Simulation summary

formula  theory  Ir-Cl distance (reacting bond in the first reactant) [Å]  Ir-Cl Mayer bond order (reacting bond in the first reactant)  Hirshfeld charge on the Ir in the first reactant [e]  Si-I distance (reacting bond in the second reactant) [Å]  Si-I Mayer bond order (reacting bond in the second reactant)  Hirshfeld charge on the Si in the second reactant [e]
vapor-phase ligand metathesis of IrCl(CO)3 with SiH2I2 giving IrI(CO)3 and SiH2ClI  ωB97X-D3(BJ)  2.33  0.75  0.00  2.41  1.18  0.24